{"compound": "silver bismuth disulfide", "space_group": "R-3m", "method": "r²SCAN+rVV10", "calculated VBM–CBM gap [eV]": 0.75, "expt.": "AgBiS2 (phase not stated): band gap = 0.9 eV (reflectivity)"}
{"compound": "Al7GaP2As6", "space_group": "Pm", "method": "r2SCAN", "calculated VBM–CBM gap [eV]": 1.76}
{"compound": "Al2Cu2PtRu", "space_group": "Fmm2", "method": "rSCAN", "calculated VBM–CBM gap [eV]": 0.00}
{"compound": "LiNaB2C2", "space_group": "P-6m2", "system": "+1% uniaxial strain along [0001]", "method": "HSE06@PBE", "calculated VBM–CBM gap [eV]": 1.76}